Simulation summary

2H-tungsten diselenide, Ca_W defect by DD-RSH-CAM -> E(0/-) - E_VBM 0.27 eV, E_CBM - E(0/-) 1.24 eV, E(-/2-) - E_VBM 1.08 eV, E_CBM - E(-/2-) 0.43 eV
an extra Mo atom in amorphous Al2O3, mean over cells' lowest sites by r2SCAN+rVV10 on r2SCAN geometries (remark: not checked against measurements; a learned potential made the glass) -> E(4+/3+) - E_VBM 1.11 eV, E(3+/2+) - E_VBM 2.67 eV, E(2+/+) - E_VBM 3.22 eV, E(+/0) - E_VBM 3.26 eV